We ran r2SCAN+rVV10 on NaMnCrTe2 in I-4m2 and found that its cell volume per atom is 26.3 Å³ per atom.
When trigonal NiAs2O6 in P-31m, No. 162 is calculated with r2SCAN+rVV10, the cell volume per atom is 9.6 Å³ per atom.